Simulation summary

Task: estimate the r2SCAN+rVV10 result for Na<sub>2</sub>La<sub>2</sub>Hg<sub>3</sub> (space group No. 139).
Answer: incompressibility 31 GPa

Q: What does r2SCAN+rVV10 give for ThPtPb (space group F-43m)?
A: The incompressibility is 114 GPa.

Q: What does r2SCAN+U+rVV10 give for Mn3H4As2O8 (space group P-3)?
A: The incompressibility is 40 GPa.

Q: What does r2SCAN give for rock salt cobalt(II) oxide (space group No. 225)?
A: The incompressibility is 199 GPa.
When it is measured, the bulk modulus is 190.5 GPa (298 K).

Task: estimate the r2SCAN result for Li<sub>2</sub>CdGeO<sub>4</sub> (space group No. 31).
Answer: incompressibility 83 GPa

Task: estimate the r2SCAN result for SrLaCuGaO<sub>5</sub> (space group No. 8).
Answer: incompressibility 123 GPa

Q: What does r2SCAN+U give for PbV<sub>2</sub>O<sub>7</sub> (space group No. 205)?
A: The incompressibility is 50 GPa.

Task: estimate the r2SCAN+rVV10 result for aluminum phosphide (space group No. 129).
Answer: incompressibility 33 GPa
In the lab, AlP (F-43m) shows a bulk modulus of 95 GPa.

Q: What does r2SCAN give for vanadium sesquioxide (space group No. 13)?
A: The incompressibility is 205 GPa.
In experiments on V2O3 (α-Al2O3 type (trigonal), R-3c), the bulk modulus is 168.3 GPa (single crystal, 273 K, adiabatic, Hill average, ultrasonic pulse).

Q: What does r2SCAN give for Gd8AgGa7O24 (space group P21/c)?
A: The incompressibility is 182 GPa.

Q: What does r2SCAN give for ScTi<sub>2</sub>N (space group No. 65)?
A: The incompressibility is 126 GPa.

Task: estimate the r2SCAN result for ScHfRe<sub>3</sub>Al (space group No. 160).
Answer: incompressibility 213 GPa

Task: estimate the r2SCAN+U result for Ni(VO)<sub>2</sub>(PO<sub>4</sub>)<sub>2</sub> (space group No. 14).
Answer: incompressibility 109 GPa

Task: estimate the r2SCAN result for Zr<sub>2</sub>MnGe<sub>2</sub> (space group No. 127).
Answer: incompressibility 122 GPa

Q: What does r2SCAN give for CsMo<sub>6</sub>S<sub>12</sub> (space group No. 2)?
A: The incompressibility is 27 GPa.

Task: estimate the r2SCAN+rVV10 result for Li<sub>4</sub>Sr<sub>3</sub>Mg<sub>2</sub>Sb<sub>2</sub>S<sub>4</sub> (space group No. 164).
Answer: incompressibility 43 GPa